Calculated properties

Task: estimate the PBEsol result for Sr2N2F in C2/c.
Answer: heat of formation -1.63 eV atom⁻¹

Q: What does SOGGA give for In2Ga2P3As in #160?
A: The computed highest occupied to lowest unoccupied eigenvalue gap is 0.135 eV.

Task: estimate the mBEEF result for a neutral titanium-on-rhodium antisite defect (Ti(Rh)) in Y-Ti-Rh compound YTi2Rh2 in #139 (supercell size: 25 atoms, reference: pure elements) (remark: doubtful: it includes the strain energy of another functional's geometry).
Answer: E_form 2.91 eV

Task: estimate the r²SCAN+D3(BJ)-ATM result for PdAsO4 in #109.
Answer: computed band-gap energy 0.00 eV

Q: What does PET-OMAD-S (machine-learned potential) give for the (11-20) face of InAl3P3Sb in #160 (film 4.1 angstroms in thickness)?
A: The E_surf is 0.63 J/m^2.

Task: estimate the rVV10 result for the yttrium iron fluoride YFeF6 in #12.
Answer: largest local magnetic moment (spin contribution) 4.042 μB

Task: estimate the LDA result for rubidium calcium chloride in #127.
Answer: computed lowest direct bandgap 4.909 eV

Q: What does r²SCAN give for Zn substituting for Al in Ti2WAl in P4/mmm (1 in 8)?
A: The energy of substitution is 0.61 eV.

Task: estimate the BEEF-vdW result for the Pd-Ni-Au-In compound PdNi2AuIn6 in #6.
Answer: density of electronic states g(E) within roughly 0.4 eV on either side of the Fermi level 0.285 states/eV per atom

Task: estimate the PBEsol+DMFT result for the (110) face of Mn-Fe-Co-Pd compound MnFeCoPd in #99 (film 5.8 angstroms in thickness).
Answer: largest screened d-shell local moment in the paramagnetic phase 3.954 μB and highest instantaneous on-site magnetic moment of the d electrons 4.035 μB

Task: estimate the HSE06 result for the zirconium tin oxide ZrSnO4 in #109.
Answer: ρ 6.088 g/cm³, mean distance to the closest neighbouring atom 2.069 Å, lattice constant a 6.800 Å, c lattice constant 6.463 Å, average bond length from Sn to its 6 closest atoms 2.072 Å and average bond length from Zr to its 6 closest atoms 2.097 Å

Q: What does MVS give for the (100) surface of PdAu4In in C2/m (4.3 Å film) (remark: doubtful)?
A: The density of electronic states g(E) within roughly 0.2 eV on either side of the Fermi level is 0.367 states/eV per atom.

Q: What does HSE06 give for ordered Ta5Ge2.5Si0.5 in #97?
A: The heat of formation is -0.53 eV atom⁻¹.

Q: What does rev-vdW-DF2 give for the hafnium gallium nitride Hf6Ga2N in #164?
A: The density of electronic states g(E) within roughly 0.4 eV on either side of the Fermi level is 0.810 states/eV per atom.

Task: estimate the r²SCAN result for the (11-20) face of magnesium lead sulfide MgPb3S4 in #166 (film 6.1 angstroms in thickness).
Answer: computed band-gap energy 0.55 eV

Q: What does PET-OMat-S (machine-learned potential) give for the (101) surface of HfTi2Si2 in P4/mbm (6.0 Å film)?
A: The E_surf is 2.24 J/m^2.

Q: What does HSE03 give for Ti substituting for Lu in Lu2Sn2O7 in Fd-3m (1 in 8) (remark: doubtful)?
A: The computed largest gap near EF is 2.183 eV.

Q: What does HSE06 give for the Sc-Ru-Co-Sn compound Sc3RuCo2Sn3 in #189 (remark: doubtful)?
A: The largest local magnetic moment (spin contribution) is 1.570 μB.

Task: estimate the PET-OMat-S (machine-learned potential) result for the (001) face of ordered Cs0.2Rb0.8I in #71 (film 13.0 angstroms in thickness).
Answer: E_surf 0.14 J/m^2

Q: What does r²SCAN give for an aluminum dopant on a cobalt site (Al(Co)) in L12 VCo3 (1-in-24 replacement)?
A: The lattice constant a is 3.490 Å, the mean dopant–neighbour distance over the 12 closest atoms is 2.514 Å and the atomic volume change ΔΩ/Ω0 is 1.193 %.

Q: What does r²SCAN+SOC give for Sn3Ge7Si2 in #156 (remark: doubtful)?
A: The density of electronic states g(E) within roughly 0.4 eV on either side of the Fermi level is 0.158 states/eV per atom.

Task: estimate the rev-vdW-DF2 result for the (100) face of Ru-Co-Cu compound RuCo2Cu in #119 (film 7.0 angstroms in thickness) (remark: doubtful: it includes the strain energy of another functional's geometry).
Answer: E_surf 2.51 J/m^2

Q: What does TPSSh give for a neutral Bi vacancy in NaGeBiTe3 in P3m1 (24-atom cell)?
A: The computed largest gap near EF is 0.979 eV, the computed highest occupied to lowest unoccupied eigenvalue gap is 0.000 eV and the largest local magnetic moment (spin contribution) is 0.139 μB.

Task: estimate the r²SCAN result for a neutral zinc-on-copper antisite defect (Zn(Cu)) in Mg-Sc-Cu-Zn compound MgScCuZn in #216 (calculated in a cell of 32 atoms).
Answer: average displacement of first-nearest-neighbor atoms away from the defect site 0.028 Å and largest displacement of a host atom 0.030 Å

Q: What does r²SCAN give for the (101) face of Ti-Co-Zn compound Ti3CoZn2 in #123 (film 11.5 angstroms in thickness) (remark: doubtful: two programs disagree under PBEsol)?
A: The largest local magnetic moment (spin contribution) is 1.388 μB.

Task: estimate the OFR2 result for GeSi2C2Sn in #186.
Answer: density of electronic states g(E) within roughly 0.4 eV on either side of the Fermi level 0.136 states/eV per atom

Q: What does r²SCAN+SOC give for a neutral platinum-site vacancy (V(Pt)) (site 2 of 2) in Y-Ru-Pt compound Y4RuPt3 in #123 (calculated in a cell of 32 atoms)?
A: The density of electronic states g(E) within roughly 0.4 eV on either side of the Fermi level is 0.470 states/eV per atom.

Q: What does r²SCAN give for Cr substituting for Co (site 2 of 2) in Co2B2O5 in P-1 (1 in 8)?
A: The total spin magnetic moment of the cell is 23 μB.

Q: What does HSE06 give for the (001) face of RbSbO2 in #15 (film 9.3 angstroms in thickness)?
A: The E_surf is 0.26 J/m^2.

Task: estimate the PBEsol result for a thin (001)-oriented layer of cesium fluoride CsF2 (≈11-Å-thick layer) (remark: doubtful: the average over energy may be far from the value at the Fermi level itself, and can even change the other way).
Answer: density of electronic states g(E) within roughly 0.2 eV on either side of the Fermi level 0.957 states/eV per atom

Q: What does PBEsol give for the Sr-Sn-Bi compound Sr4Sn2Bi5 in #10 (remark: without LO-TO splitting)?
A: The highest optical phonon frequency at Γ is 159 cm-1.

Task: estimate the r²SCAN result for Rh3AlPt23 in Imm2.
Answer: density of electronic states g(E) within roughly 0.4 eV on either side of the Fermi level 1.324 states/eV per atom